Sr3Al10Si2 (strontium aluminum silicide) (space group No. 139) was studied in r2SCAN, where its magnetic moment equals 0.00 μB per atom.

BaNi3Co2O10 (barium nickel cobalt oxide) (space group No. 12) was studied in HSE06, where its magnetic moment equals 0.00 μB per atom.

B2 PtAl was studied in r2SCAN, where its magnetic moment equals 0.00 μB per atom.

the Ru-Zn-Al compound Ru2ZnAl2 (space group No. 107) was studied in r2SCAN (remark: the magnetic order is undecided), where its magnetic moment equals 0.09 μB per atom.

RbKSc18Zr8O4 (space group No. 25) was studied in r2SCAN (remark: the magnetic order is undecided), where its magnetic moment equals 0.19 μB per atom.

HgCdP4 (mercury cadmium phosphide) (space group No. 7) was studied in r2SCAN+rVV10, where its magnetic moment equals 0.00 μB per atom.

Within r2SCAN, ZnSiAs2 (space group Pna21) is found to have a magnetic moment of 0.00 μB per atom.

In9Se8 (space group R-3m) was studied in r2SCAN+rVV10, where its magnetic moment equals 0.00 μB per atom.

Within r2SCAN+U, PbTe2O7 (space group P212121) is found to have a magnetic moment of 0.00 μB per atom.

Within r2SCAN, the Y-Co-Al compound Y2Co3Al9 (space group No. 63) is found to have a magnetic moment of 0.00 μB per atom.

the Co-Pt compound Co8Pt3 (space group No. 12) was studied in r2SCAN, where its magnetic moment equals 1.49 μB per atom.

Within r2SCAN, V3Ge2C2 (space group R-3m) is found to have a magnetic moment of 0.00 μB per atom.